hybrid DFT (HSE06) gives ordered ZnSnSb₀.₅P₁.₅ (No. 5) a calculated bandgap of 1.1 eV.
DD-r2SCANH with spin-orbit coupling gives Sr₃Ge₂P₄ (No. 14) a calculated bandgap of 1.7 eV.
hybrid DFT (HSE06) gives SnO2 (P-3m1) a calculated bandgap of 3.6 eV. As measured, SnO2 (rutile, P42/mnm) has a band gap of 3.7 eV (0 K).
hybrid DFT (HSE06) predicts that BaCu2O2 (I41/amd) has a calculated bandgap of 2.6 eV.
hybrid DFT (HSE06) gives ordered Mg₀.₂Zn₀.₈Se (No. 82) a calculated bandgap of 2.6 eV.
optB86b-vdW gives Ge₃Te₄ (No. 166) a calculated bandgap of 0.0 eV.
hybrid DFT (HSE06) predicts that TlGaO2 (Ima2) has a calculated bandgap of 3.3 eV.
DFT (r2SCAN) predicts that Ba₃InO (No. 221) has a calculated bandgap of 0.0 eV.
HSE06+D3 gives Bi₂Ge₃O₉ (No. 176) a calculated bandgap of 4.6 eV.
hybrid DFT (HSE06) predicts that Sr₃Ta₂O₈ (No. 88) has a calculated bandgap of 5.8 eV.
evGW0 gives CsYZnTe₃ (No. 63) a calculated bandgap of 3.0 eV.
DD-r2SCANH with spin-orbit coupling predicts that MgGeTeO₆ (No. 102) has a calculated bandgap of 4.3 eV.
hybrid DFT (HSE06) predicts that HfZr₂N₄ (No. 62) has a calculated bandgap of 2.0 eV.
hybrid DFT (HSE06) gives NdBi2O4Cl (P4/mmm) (remark: 4f levels left out) a calculated bandgap of 2.2 eV.
hybrid DFT (HSE06) gives BaCrReO₆ (No. 149) a calculated bandgap of 2.4 eV.
hybrid DFT (HSE06) predicts that Cu₂ZnGeTe₃S (No. 8) has a calculated bandgap of 0.5 eV.
DFT (r2SCAN) predicts that BiGa₂Al(BO₃)₄ (No. 5) has a calculated bandgap of 4.6 eV.
GW (G0W0@HSE06) predicts that chalcopyrite zinc silicon arsenide (No. 122) (start: HSE06) has a calculated bandgap of 2.1 eV. In the lab, it shows a band gap of 1.74 eV (chalcopyrite, 300 K).
hybrid DFT (HSE06) predicts that titanium(IV) carbonate (Ti(CO₃)₂) (No. 205) has a calculated bandgap of 3.9 eV.
hybrid DFT (HSE06) gives Cs₂MnSnTe₄ (No. 70) a calculated bandgap of 1.7 eV.
r2SCAN+rVV10 gives MgRhP (No. 194) a calculated bandgap of 0.0 eV.
DFT (r2SCAN) predicts that Y₃Pd₄ (No. 148) has a calculated bandgap of 0.0 eV.
HSE06 with spin-orbit coupling predicts that gamma-germanium(IV) nitride has a calculated bandgap of 3.4 eV.
DD-r2SCANH with spin-orbit coupling predicts that CaGa10O16 (R3m) has a calculated bandgap of 5.0 eV.